tungsten at the Σ7 (321)[-111] symmetric tilt grain boundary in fcc rhodium, solute swapped for a Rh atom 3.4 Å from the plane of the boundary, one per 0.81 nm² of boundary area by r²SCAN (remark: this method missed its lab check) -> E_seg vs. substitutional solute in bulk Rh (E_seg < 0: segregation favored) 0.09 eV
TaBr5 + H2O2 → Ta(OOH)Br4 + HBr (gas-phase protonolysis) by PBE0-D3(BJ)//ωB97X-D3(BJ) (remark: the same calculation in ωB97M-V missed its lab check on activation energies) -> H(TS) − H(separated reactants) at 298 K on the singlet (S = 0) surface 10.6 kJ mol⁻¹
Pca2₁ ZrO2 with 3.12% Al on cation sites and 1.56% Cl on anion sites, zero stress, single Zr31AlO63Cl SQS, homogeneous polarization switching via the tetragonal phase by r²SCAN+rVV10 (remark: not checked against measurements) -> switching barrier E_b 34.9 meV per formula unit, total energy change on polarization reversal with the dopant configuration frozen 27.0 meV per formula unit, spontaneous polarisation along c, taken as half the switched charge 45.1 μC cm⁻²
bare NiSi(010), in the setting Pnma, whose b is the shortest axis, C atom (bonded to 3 H and N) of intact adsorbed MeNH2, coverage 0.89 per nm² by r²SCAN+rVV10 (remark: the thin slab distorts; the surface is metastable, as it has a lower form) -> bond length d(C-H) 1.09 Å, bond length d(C-N) 1.48 Å, height above the topmost non-hydrogen atom of the adsorbate-free surface 2.9 Å
amorphous In-Ga-Zn oxide (In:Ga:Zn = 1:2:1), O atom (bonded to 2 Ga and 1 Zn; 3.14 Å from the defect) at interstitial H (charge -1; as a hydroxyl; nearest metals Ga at 2.5 Å, In at 2.7 Å, In at 3.0 Å, Ga at 3.1 Å and Zn at 3.1 Å) by r²SCAN (remark: not checked against measurements; a learned potential made the glass; it may ionize in a larger cell; metals trap two of the electrons, and in HSE06 such forms are almost never as stable as charge +1; without the cell's charged background, about 0.2 eV higher per unit of positive charge; with the core hole its sign may differ) -> initial-state chemical shift of the O 1s binding energy from its mean in the defect-free film 0.06 eV, O 1s BE shift (initial state only, same atom, defective minus pristine) -0.06 eV
gas-phase dissociative electron attachment e⁻ + S(OH)(OtBu) → S(OtBu) + OH⁻ by r²SCAN-D4//ωB97X-D3(BJ) (remark: not checked against measurements) -> thermochemical threshold at 0 K 1.36 eV
F_O in a-Ga2O3, mean value over the sites by HSE (remark: a learned potential made the glass; not checked against measurements) -> Fermi level, counted upwards from the conduction band minimum, at which the ion takes two electrons and parts into a neutral O vacancy and a distant ion (charge +1) -0.11 eV
wurtzite aluminium nitride [P6_3mc], substitutional Os impurity at the Al site (Os_Al), charge +2, spin 1/2, about Cs symmetry, nucleus: Al with 4 N at 1.87 to 1.95 Å, 3.25 Å from the atom with the most spin, mean of 2 alike by HSE -> aluminum-27 nuclear quadrupole coupling eQV_zz/h 5.53 MHz, electric field gradient asymmetry parameter 0.31, spin density integrated over the atom's Voronoi cell 0.006 electrons, net s-electron spin within the atom's projector augmented-wave sphere 0.001 electrons, net p-electron spin within the atom's projector augmented-wave sphere 0.004 electrons, d contribution to the site's PAW-sphere spin magnetisation 0.001 electrons
ruthenium monoaluminide [Pm-3m], substitutional Ca impurity at the Ru site (Ca_Ru) by RPBE on r²SCAN geometries (remark: not checked against measurements) -> heat of solution of calcium (references: bulk Ca and bulk Ru) 2.42 eV
the aqueous cleavage of the Si-C bond of Si(OH)F2-CH3 (a cluster model of a low-k organosilicate) by H3PO4, 3 further explicit waters, etchant at 1 mol/L, associative path by ωB97M-V/SMD//B3LYP-D4 (remark: this method missed its lab check) -> electronic energy of the pre-reaction complex with respect to the separated reactants -37.2 kJ mol⁻¹, TS1 electronic energy relative to the free reactants (Si-O bond forms) -15.6 kJ mol⁻¹, ΔE_elec of the intermediate (adduct) vs. separated reactants -22.5 kJ mol⁻¹, electronic energy of TS2 (Si–C bond cleavage and 2 H transfers) relative to separated reactants 99.9 kJ mol⁻¹, E_el(product complex) − E_el(separated reactants) -103.1 kJ mol⁻¹
α-aluminium oxide [R-3c], C interstitial (C_i), lowest-energy configuration for each charge state by HSE (remark: not checked against measurements) -> lowest principal elastic dipole moment at charge 0 (positive sign: defect expands the lattice) 13.5 eV, intermediate eigenvalue of the elastic dipole tensor in charge state 0 (positive for lattice expansion) 15.5 eV, highest principal component of the elastic dipole tensor, P_max (charge state 0, positive for expansion of the host) 28.2 eV
the reaction CHCHC* → CHC* + CH* on Mo/Si-terminated tetragonal MoSi2(110) by rev-vdW-DF2 (remark: this method missed its lab check) -> activation energy (E_a) relative to the adsorbed reactant state 2.01 eV
ferroelectric o-phase (Pca21) HfO2 (001) layer between two grounded Ti-terminated TiN (111) contacts, 8 cation planes thick, rock-salt TiN strained to fit the film, abrupt single-domain model, polarization counted from cubic fluorite, with 1/2 O removed and 1/2 F added for each outermost cation at its top interface, polarized toward the top interface by r²SCAN+rVV10 (remark: the same calculation in HSE06 missed its lab check) -> n-type Schottky barrier with polarisation pointing away from the interface 1.09 eV, n-type Schottky barrier with polarisation pointing towards the interface 0.97 eV, depth of the valence-band maximum below the electrode Fermi level (P away from the interface) 3.86 eV, depth of the valence-band maximum below the electrode Fermi level (P toward the interface) 3.99 eV
InGaZnO4 (amorphous, low density, 5.24 g/cm³), O atom (neighbours Ga at 1.83 Å (which has 4 O), Zn at 1.88 Å (2 O), In at 2.14 Å (5 O); 2.95 Å from the defect) at an O vacancy holding one H (charge 0; as H on metal; the missing O was bonded to 2 In, 1 Ga and 1 Zn; nearest metals Zn at 1.7 Å, Ga at 1.9 Å, In at 2.3 Å, In at 2.6 Å and In at 3.9 Å) by r²SCAN (remark: a learned potential made the glass; this form is never the stable one in HSE06) -> s-channel spin population in the atom's projector augmented-wave sphere 0.001 electrons, α minus β p-electron population in the atom's PAW sphere 0.030 electrons
third transition state in the aqueous cleavage of the Ti-N bond of TiF3-NHTi(OH)3 (a cluster model of the oxidised surface of a nitride of Ti) by HF with H3O⁺, 3 further explicit waters, etchant at 1 mol/L, its parts already together, a path on which the metal first binds the new group; at this point: Ti-N breaks and H transfer by B3LYP-D4/C-PCM -> interatomic distance r(Ti-N) for the bond to the departing group 2.859 Å, modulus of the imaginary frequency ω_i 63 cm^-1
zinc-blende ZnSe [F-43m], substitutional Al impurity at the Zn site complexed with a substitutional N impurity at the Se site (Al_Zn–N_Se), charge 0, C3v symmetry, local vibrational mode: the 2nd highest of 4, 2-fold degenerate by r²SCAN -> mode frequency (harmonic) 482 cm^-1, ω_harm (64-site cell, 1 k-point) 480 cm^-1, harmonic vibrational frequency with the defect's ¹⁴N replaced by ¹⁵N 467 cm^-1
monoclinic hafnium dioxide, substitutional W impurity at the Hf site complexed with a vacancy on the Hf sublattice (W_Hf–V_Hf), net magnetization 0 μB (q = -2), 1 μB (q = -3) by r²SCAN (remark: such barriers missed their lab check, and real ones can be far lower) -> classical activation energy for electron capture at charge -2, from the CC diagram 0.06 eV, Marcus electron-capture barrier, q = -2 0.04 eV
non-crystalline In–Ga–Zn oxide with [In]:[Ga]:[Zn] = 1:3:2, Ga atom (bonded to 4 O; 3.13 Å from the defect) at an O vacancy holding two H (charge +2; as one H on metal and a hydroxyl; the missing O was bonded to 1 Ga and 3 Zn; nearest metals Zn at 1.8 Å, Zn at 1.9 Å, Ga at 2.2 Å, Zn at 2.9 Å and Ga at 3.3 Å) by HSE06 on r²SCAN geometries (remark: such values missed their lab check; a learned potential made the glass) -> NQCC C_Q for Ga-71 -20.8 MHz
C2H5* → CH3* + CH2* on the Si-terminated HfSi(210) surface (b < c < a) by RPBE//rev-vdW-DF2 -> activation energy (E_a) relative to the adsorbed reactant state 1.52 eV
the reaction CH3CH(CH3)OH* → CH3C(CH3)OH* + H* on Ir(111) precovered with 7.8 Cl per nm², 1.03 nm² cell by harmonic transition-state theory on rev-vdW-DF2 (remark: this method missed its lab check on clean surfaces' barriers; the layer rearranges into a higher form than its reference, and a lower one may exist; the barrier may be too high, as the path starts above the reactants' lowest state; the search may have missed a lower arrangement of the layer; the barrier may be too low, as DFT didn't follow the whole path; may be too fast, as any rise to the separated fragments isn't counted) -> log₁₀ of the forward rate constant k_f (s⁻¹) at 200 °C 7.2, log₁₀ of the forward rate constant k_f (s⁻¹) at 300 °C 8.2, log₁₀ of the forward rate constant k_f (s⁻¹) at 400 °C 9.0
silanol-terminated SiO2(101) in the α-cristobalite structure, α_OH = 4.9 OH/nm² (single silanols only), reaction O-VOCl2* + H2O → O-VCl2(OH)2* (addition across a double bond; following O-H* + VOCl3 → O-VOCl2* + HCl; the grafted V is bonded to one O of the surface), surface supercell of 1.63 nm² by RPBE//r²SCAN+rVV10 (remark: not checked against measurements) -> activation barrier from the adsorbed state 1.43 eV, ΔE_TS with reactants at infinite separation as reference 1.03 eV, energy barrier of the reverse step 0.10 eV
dissociation of adsorbed Si3H8 into adsorbed SiH3SiH2 and SiH3 on the Si-terminated (111) surface of C54 TiSi2 carrying 4.4 CH3CH(CH3)O per nm², A = 1.36 nm² by RPBE//rev-vdW-DF2 (remark: the layer has a lower arrangement that the search missed; the saddle has no imaginary mode on a rigid slab; the surface itself rearranges; counts from the reactant's rearranged layer; the top may be too high, as its layer is in a higher form than the reactant's; the search may have missed a lower arrangement of the layer) -> E_TS − E(gas-phase reactant) 4.11 eV
hafnium zirconate [Pc], substitutional Co impurity at the Hf site (Co_Hf), polar orthorhombic phase, Hf and Zr in alternate (001) planes, charge -3, spin 1, about C1 symmetry, nucleus: O with 1 Hf at 1.98 Å, 1 Zr at 2.04 Å and 1 Co at 2.09 Å, 2.09 Å from the atom with the most spin by HSE -> Fermi contact hyperfine coupling a_iso of ¹⁷O -13.0 MHz, A_dip(¹⁷O) (A∥ = A_iso + 2A_dip) -1.92 MHz, ¹⁷O C_Q -1.78 MHz, electric field gradient asymmetry parameter 0.65, spin density integrated over the atom's Voronoi cell 0.011 electrons, net s-electron spin within the atom's projector augmented-wave sphere 0.003 electrons
CoCl2(10-14), reaction Co(OH)* + Cl* → Co vacancy + CoCl(OH)(g) at a top Co atom (originally bonded to 5 Cl), cell area 1.49 nm² by HSE06-D3(BJ)//r²SCAN+rVV10 (remark: not checked against measurements) -> desorption energy of the volatile etch product 3.46 eV